Simulation summary

Cu₄Al [P2₁3, No. 198], after r2SCAN structural relaxation by LAK + Boltzmann transport with a constant mean free path (remark: the same calculation in r2SCAN missed its lab check; the mean Hall coefficient's sign depends on the scattering that is assumed) → ordinary Hall coefficient for ω_cτ ≪ 1 at 295 K (R_H < 0 for electrons) 3.42 ×10⁻¹⁰ m³/C
CaPt2 [P63/mmc], r2SCAN structure by r²SCAN + Boltzmann transport with a constant relaxation time (remark: this method missed its lab check on Hall coefficients for a constant mean free path; a component's sign depends on the scattering that is assumed) → 295 K ordinary Hall coeff. (low field, B along a, − for electrons, + for holes) -7.75 ×10⁻¹⁰ m³/C, weak-field ordinary Hall constant at 295 K for a c-axis field (positive if hole-like) 3.82 ×10⁻¹⁰ m³/C, ordinary ⟨R_H⟩ (295 K, B → 0, orientation average) -3.90 ×10⁻¹⁰ m³/C
Zr₅Pt₃ [P6₃/mcm, No. 193], after r2SCAN structural relaxation by HSE06 + Boltzmann transport with a constant mean free path (remark: the same calculation in r2SCAN missed its lab check; may not be converged; so anisotropic that a polycrystal's value can lie far from the mean) → 295 K ordinary Hall coeff. (low field, B along a, − for electrons, + for holes) 2.61 ×10⁻¹⁰ m³/C, weak-field ordinary Hall constant at 295 K for a c-axis field (positive if hole-like) -4.04 ×10⁻¹⁰ m³/C, ordinary ⟨R_H⟩ (295 K, B → 0, orientation average) 0.394 ×10⁻¹⁰ m³/C
HfAg [P4/nmm, No. 129], after r2SCAN structural relaxation by HSE06 + Boltzmann transport with a constant mean free path (remark: the same calculation in r2SCAN missed its lab check; a component's sign depends on the scattering that is assumed) → 295 K ordinary Hall coeff. (low field, B along a, − for electrons, + for holes) 1.23 ×10⁻¹⁰ m³/C, weak-field ordinary Hall constant at 295 K for a c-axis field (positive if hole-like) 0.770 ×10⁻¹⁰ m³/C, ordinary ⟨R_H⟩ (295 K, B → 0, orientation average) 1.08 ×10⁻¹⁰ m³/C
Zr₅Sn₃S [P6₃/mcm, No. 193], after r2SCAN structural relaxation by HSE06 + Boltzmann transport with a constant mean free path (remark: the same calculation in r2SCAN missed its lab check; a component's sign depends on the scattering that is assumed; so anisotropic that a polycrystal's value can lie far from the mean) → 295 K ordinary Hall coeff. (low field, B along a, − for electrons, + for holes) -0.140 ×10⁻¹⁰ m³/C, weak-field ordinary Hall constant at 295 K for a c-axis field (positive if hole-like) 1.79 ×10⁻¹⁰ m³/C, ordinary ⟨R_H⟩ (295 K, B → 0, orientation average) 0.505 ×10⁻¹⁰ m³/C
YZnGe [P6₃/mmc, No. 194], after r2SCAN structural relaxation by r²SCAN + SOC + Boltzmann transport with a constant mean free path (remark: the same calculation in r2SCAN missed its lab check; the mean Hall coefficient's sign depends on the scattering that is assumed) → 295 K ordinary Hall coeff. (low field, B along a, − for electrons, + for holes) -7.01 ×10⁻¹⁰ m³/C, weak-field ordinary Hall constant at 295 K for a c-axis field (positive if hole-like) -4.04 ×10⁻¹⁰ m³/C, ordinary ⟨R_H⟩ (295 K, B → 0, orientation average) -6.02 ×10⁻¹⁰ m³/C
HfV₂H₄ [I4₁/a, No. 88], after r2SCAN structural relaxation by PBEsol + Boltzmann transport with a constant mean free path (remark: the same calculation in r2SCAN missed its lab check) → 295 K ordinary Hall coeff. (low field, B along a, − for electrons, + for holes) 1.24 ×10⁻¹⁰ m³/C, weak-field ordinary Hall constant at 295 K for a c-axis field (positive if hole-like) -2.52 ×10⁻¹⁰ m³/C, ordinary ⟨R_H⟩ (295 K, B → 0, orientation average) -0.015 ×10⁻¹⁰ m³/C
Ca₄Rh₃H₁₂ [Im-3m, No. 229], after r2SCAN structural relaxation by HSE06 + Boltzmann transport with a constant mean free path (remark: the same calculation in r2SCAN missed its lab check; the mean Hall coefficient's sign depends on the scattering that is assumed) → ordinary Hall coefficient for ω_cτ ≪ 1 at 295 K (R_H < 0 for electrons) -0.495 ×10⁻¹⁰ m³/C
ScCu₂ [I4/mmm, No. 139] by RPBE + Boltzmann transport with electron-phonon scattering (remark: the same calculation in r2SCAN missed its lab check on Hall coefficients for a constant mean free path) → 295 K ordinary Hall coeff. (low field, B along a, − for electrons, + for holes) -2.39 ×10⁻¹⁰ m³/C, weak-field ordinary Hall constant at 295 K for a c-axis field (positive if hole-like) 1.38 ×10⁻¹⁰ m³/C, ordinary ⟨R_H⟩ (295 K, B → 0, orientation average) -1.13 ×10⁻¹⁰ m³/C, lattice-scattering-limited Hall mobility at 295 K based on averages over directions 9.3 cm²/Vs
Fe3C-type Pd₃Si, r²SCAN geometry, c < a < b setting by r²SCAN + SOC + Boltzmann transport with a constant mean free path (remark: the same calculation in r2SCAN missed its lab check) → 295 K ordinary Hall coeff. (low field, B along a, − for electrons, + for holes) 7.69 ×10⁻¹⁰ m³/C, normal Hall coefficient at 295 K (low field along b, negative for n-type conduction) -13.2 ×10⁻¹⁰ m³/C, weak-field ordinary Hall constant at 295 K for a c-axis field (positive if hole-like) 4.29 ×10⁻¹⁰ m³/C, ordinary ⟨R_H⟩ (295 K, B → 0, orientation average) -0.407 ×10⁻¹⁰ m³/C
Rb₃Cu₈Se₆ [C2/m, No. 12], crystal structure from r²SCAN, cell edges b, c, a in order of increasing length by LAK + Boltzmann transport with a constant mean free path (remark: the same calculation in r2SCAN missed its lab check; so anisotropic that a polycrystal's value can lie far from the mean) → ordinary ⟨R_H⟩ (295 K, B → 0, orientation average) 5.94 ×10⁻¹⁰ m³/C
MoSn2 [P6222], r2SCAN structure by PBEsol + Boltzmann transport with a constant relaxation time (remark: the same calculation in r2SCAN missed its lab check on Hall coefficients for a constant mean free path; so anisotropic that a polycrystal's value can lie far from the mean) → 295 K ordinary Hall coeff. (low field, B along a, − for electrons, + for holes) 13.6 ×10⁻¹⁰ m³/C, weak-field ordinary Hall constant at 295 K for a c-axis field (positive if hole-like) -6.60 ×10⁻¹⁰ m³/C, ordinary ⟨R_H⟩ (295 K, B → 0, orientation average) 6.87 ×10⁻¹⁰ m³/C
Heusler Pd₂HfAl [Fm-3m, No. 225], after r2SCAN structural relaxation by r²SCAN + SOC + Boltzmann transport with a constant relaxation time (remark: the same calculation in r2SCAN missed its lab check on Hall coefficients for a constant mean free path; the lattice has imaginary phonons at 295 K in one or more functionals) → ordinary Hall coefficient for ω_cτ ≪ 1 at 295 K (R_H < 0 for electrons) 0.000 ×10⁻¹⁰ m³/C
PtBi₂ (platinum dibismuthide) [P31m, No. 157], after r2SCAN structural relaxation by PBEsol + Boltzmann transport with a constant relaxation time (remark: the same calculation in r2SCAN missed its lab check on Hall coefficients for a constant mean free path; without dispersion, so weakly bound layers or chains may lie too far apart) → 295 K ordinary Hall coeff. (low field, B along a, − for electrons, + for holes) 2.97 ×10⁻¹⁰ m³/C, weak-field ordinary Hall constant at 295 K for a c-axis field (positive if hole-like) 5.73 ×10⁻¹⁰ m³/C, ordinary ⟨R_H⟩ (295 K, B → 0, orientation average) 3.89 ×10⁻¹⁰ m³/C
CaNiGe [P4/nmm, No. 129], after r2SCAN structural relaxation by PBEsol + Boltzmann transport with a constant mean free path (remark: the same calculation in r2SCAN missed its lab check; so anisotropic that a polycrystal's value can lie far from the mean) → 295 K ordinary Hall coeff. (low field, B along a, − for electrons, + for holes) 1.37 ×10⁻¹⁰ m³/C, weak-field ordinary Hall constant at 295 K for a c-axis field (positive if hole-like) 1.48 ×10⁻¹⁰ m³/C, ordinary ⟨R_H⟩ (295 K, B → 0, orientation average) 1.41 ×10⁻¹⁰ m³/C
triclinic iridium ditelluride, r2SCAN-optimized geometry with lattice parameters a < b < c by r²SCAN + SOC + Boltzmann transport with a constant relaxation time (remark: the same calculation in r2SCAN missed its lab check on Hall coefficients for a constant mean free path; without dispersion, so weakly bound layers or chains may lie too far apart; the mean Hall coefficient's sign depends on the scattering that is assumed; so anisotropic that a polycrystal's value can lie far from the mean) → ordinary ⟨R_H⟩ (295 K, B → 0, orientation average) 1.69 ×10⁻¹⁰ m³/C
LaNiSn [Pnma, No. 62], crystal structure from r²SCAN, cell edges b, c, a in order of increasing length by HSE06 + Boltzmann transport with a constant relaxation time (remark: the same calculation in r2SCAN missed its lab check on Hall coefficients for a constant mean free path) → 295 K ordinary Hall coeff. (low field, B along a, − for electrons, + for holes) 7.08 ×10⁻¹⁰ m³/C, normal Hall coefficient at 295 K (low field along b, negative for n-type conduction) 5.46 ×10⁻¹⁰ m³/C, weak-field ordinary Hall constant at 295 K for a c-axis field (positive if hole-like) 0.778 ×10⁻¹⁰ m³/C, ordinary ⟨R_H⟩ (295 K, B → 0, orientation average) 4.44 ×10⁻¹⁰ m³/C
CrP₂ (chromium diphosphide) [C2/m, No. 12], crystal structure from r²SCAN, cell edges b, c, a in order of increasing length by PBEsol + Boltzmann transport with a constant relaxation time (remark: the same calculation in r2SCAN missed its lab check on Hall coefficients for a constant mean free path; a component's sign depends on the scattering that is assumed; so anisotropic that a polycrystal's value can lie far from the mean) → ordinary ⟨R_H⟩ (295 K, B → 0, orientation average) -3.38 ×10⁻¹⁰ m³/C
La₂C₃ (dilanthanum tricarbide) [I-43d, No. 220], after r2SCAN structural relaxation by r²SCAN + Boltzmann transport with a constant relaxation time (remark: this method missed its lab check on Hall coefficients for a constant mean free path) → ordinary Hall coefficient for ω_cτ ≪ 1 at 295 K (R_H < 0 for electrons) -6.06 ×10⁻¹⁰ m³/C
NbTe₄ (niobium tetratelluride) [P4/mcc, No. 124], after r2SCAN structural relaxation by LAK + Boltzmann transport with a constant mean free path (remark: the same calculation in r2SCAN missed its lab check; without dispersion, so weakly bound layers or chains may lie too far apart; so anisotropic that a polycrystal's value can lie far from the mean) → 295 K ordinary Hall coeff. (low field, B along a, − for electrons, + for holes) -7.16 ×10⁻¹⁰ m³/C, weak-field ordinary Hall constant at 295 K for a c-axis field (positive if hole-like) -31.3 ×10⁻¹⁰ m³/C, ordinary ⟨R_H⟩ (295 K, B → 0, orientation average) -15.2 ×10⁻¹⁰ m³/C
NiAs-type IrSn, after r2SCAN structural relaxation by LAK + Boltzmann transport with a constant relaxation time (remark: the same calculation in r2SCAN missed its lab check on Hall coefficients for a constant mean free path; a component's sign depends on the scattering that is assumed) → 295 K ordinary Hall coeff. (low field, B along a, − for electrons, + for holes) -0.631 ×10⁻¹⁰ m³/C, weak-field ordinary Hall constant at 295 K for a c-axis field (positive if hole-like) -0.587 ×10⁻¹⁰ m³/C, ordinary ⟨R_H⟩ (295 K, B → 0, orientation average) -0.616 ×10⁻¹⁰ m³/C
Y₃SnC [Pm-3m, No. 221], after r2SCAN structural relaxation by PBEsol + Boltzmann transport with a constant relaxation time (remark: the same calculation in r2SCAN missed its lab check on Hall coefficients for a constant mean free path) → ordinary Hall coefficient for ω_cτ ≪ 1 at 295 K (R_H < 0 for electrons) -6.04 ×10⁻¹⁰ m³/C
Sn₄As₃ [R-3m, No. 166], after r2SCAN structural relaxation by PBEsol + Boltzmann transport with a constant mean free path (remark: the same calculation in r2SCAN missed its lab check; without dispersion, so weakly bound layers or chains may lie too far apart; the mean Hall coefficient's sign depends on the scattering that is assumed) → 295 K ordinary Hall coeff. (low field, B along a, − for electrons, + for holes) 2.57 ×10⁻¹⁰ m³/C, weak-field ordinary Hall constant at 295 K for a c-axis field (positive if hole-like) 2.66 ×10⁻¹⁰ m³/C, ordinary ⟨R_H⟩ (295 K, B → 0, orientation average) 2.60 ×10⁻¹⁰ m³/C
ZrTe3 [P21/m], r2SCAN structure, axes b < a < c by PBEsol + Boltzmann transport with a constant relaxation time (remark: the same calculation in r2SCAN missed its lab check on Hall coefficients for a constant mean free path; without dispersion, so weakly bound layers or chains may lie too far apart; a component's sign depends on the scattering that is assumed; so anisotropic that a polycrystal's value can lie far from the mean; numerically unsure, as it hardly conducts in one direction) → ordinary ⟨R_H⟩ (295 K, B → 0, orientation average) -8.34 ×10⁻¹⁰ m³/C
Ni₂HfSb [P6₃/mmc, No. 194], after r2SCAN structural relaxation by r²SCAN + Boltzmann transport with a constant mean free path (remark: this method missed its lab check; so anisotropic that a polycrystal's value can lie far from the mean) → 295 K ordinary Hall coeff. (low field, B along a, − for electrons, + for holes) 2.16 ×10⁻¹⁰ m³/C, weak-field ordinary Hall constant at 295 K for a c-axis field (positive if hole-like) 5.06 ×10⁻¹⁰ m³/C, ordinary ⟨R_H⟩ (295 K, B → 0, orientation average) 3.13 ×10⁻¹⁰ m³/C
TiB [Pnma], axes b < c < a by r²SCAN + Boltzmann transport with electron-phonon scattering (remark: this method missed its lab check on Hall coefficients for a constant mean free path; so anisotropic that a polycrystal's value can lie far from the mean) → 295 K ordinary Hall coeff. (low field, B along a, − for electrons, + for holes) 0.699 ×10⁻¹⁰ m³/C, normal Hall coefficient at 295 K (low field along b, negative for n-type conduction) 2.40 ×10⁻¹⁰ m³/C, weak-field ordinary Hall constant at 295 K for a c-axis field (positive if hole-like) 0.945 ×10⁻¹⁰ m³/C, ordinary ⟨R_H⟩ (295 K, B → 0, orientation average) 1.35 ×10⁻¹⁰ m³/C, lattice-scattering-limited Hall mobility at 295 K based on averages over directions 8.6 cm²/Vs
ZrBr (zirconium(I) bromide) [R-3m, No. 166], after r2SCAN structural relaxation by LAK + Boltzmann transport with a constant mean free path (remark: the same calculation in r2SCAN missed its lab check; without dispersion, so weakly bound layers or chains may lie too far apart; its Fermi surface is small, so slight doping could change this greatly; it has a gap, or nearly one, in some functional, so may be no metal; the mean Hall coefficient's sign depends on the scattering that is assumed; so anisotropic that a polycrystal's value can lie far from the mean; numerically unsure, as it hardly conducts in one direction) → 295 K ordinary Hall coeff. (low field, B along a, − for electrons, + for holes) -256 ×10⁻¹⁰ m³/C, weak-field ordinary Hall constant at 295 K for a c-axis field (positive if hole-like) 298 ×10⁻¹⁰ m³/C, ordinary ⟨R_H⟩ (295 K, B → 0, orientation average) -71.3 ×10⁻¹⁰ m³/C
Nb₅Pd₄As₄ [I4/m, No. 87], after r2SCAN structural relaxation by r²SCAN + Boltzmann transport with a constant mean free path (remark: this method missed its lab check) → 295 K ordinary Hall coeff. (low field, B along a, − for electrons, + for holes) 2.09 ×10⁻¹⁰ m³/C, weak-field ordinary Hall constant at 295 K for a c-axis field (positive if hole-like) 7.15 ×10⁻¹⁰ m³/C, ordinary ⟨R_H⟩ (295 K, B → 0, orientation average) 3.78 ×10⁻¹⁰ m³/C
C15 LaNi₂, after r2SCAN structural relaxation by r²SCAN + Boltzmann transport with a constant mean free path (remark: this method missed its lab check) → ordinary Hall coefficient for ω_cτ ≪ 1 at 295 K (R_H < 0 for electrons) 2.78 ×10⁻¹⁰ m³/C
NbPd₂ [Immm, No. 71], r2SCAN-optimized geometry with lattice parameters a < b < c by LAK + Boltzmann transport with a constant relaxation time (remark: the same calculation in r2SCAN missed its lab check on Hall coefficients for a constant mean free path; the mean Hall coefficient's sign depends on the scattering that is assumed; so anisotropic that a polycrystal's value can lie far from the mean) → 295 K ordinary Hall coeff. (low field, B along a, − for electrons, + for holes) -0.487 ×10⁻¹⁰ m³/C, normal Hall coefficient at 295 K (low field along b, negative for n-type conduction) -1.37 ×10⁻¹⁰ m³/C, weak-field ordinary Hall constant at 295 K for a c-axis field (positive if hole-like) 0.521 ×10⁻¹⁰ m³/C, ordinary ⟨R_H⟩ (295 K, B → 0, orientation average) -0.446 ×10⁻¹⁰ m³/C
B2 ScAg [Pm-3m, No. 221] by r²SCAN + Boltzmann transport with electron-phonon scattering (remark: this method missed its lab check on Hall coefficients for a constant mean free path) → ordinary Hall coefficient for ω_cτ ≪ 1 at 295 K (R_H < 0 for electrons) 0.639 ×10⁻¹⁰ m³/C, 295 K carrier Hall mobility (phonon scattering only) 3.3 cm²/Vs
SnNbS₂ [P6₃/mmc, No. 194], after r2SCAN structural relaxation by HSE06 + Boltzmann transport with a constant relaxation time (remark: the same calculation in r2SCAN missed its lab check on Hall coefficients for a constant mean free path; the mean Hall coefficient's sign depends on the scattering that is assumed; so anisotropic that a polycrystal's value can lie far from the mean) → 295 K ordinary Hall coeff. (low field, B along a, − for electrons, + for holes) 1.54 ×10⁻¹⁰ m³/C, weak-field ordinary Hall constant at 295 K for a c-axis field (positive if hole-like) 0.255 ×10⁻¹⁰ m³/C, ordinary ⟨R_H⟩ (295 K, B → 0, orientation average) 1.11 ×10⁻¹⁰ m³/C